## HfReSi [P-62m, #189]
r2SCAN results
density: 13.89 g/cm³
energy above competing phases: -226 meV/atom
cohesive energy: 7.03 eV/atom
states at Fermi level: 0.22 per eV per atom